Calculated properties

compound; space group; case; functional; density of electronic states g(E) within roughly 0.2 eV on either side of the Fermi level [states/eV per atom]; strain energy per atom [meV atom⁻¹]; tension-positive uniaxial stress [GPa]
Ti3IrSi4; Pm; -2% uniaxial strain along [001]; PBEsol; 0.545; 2.341; -2.669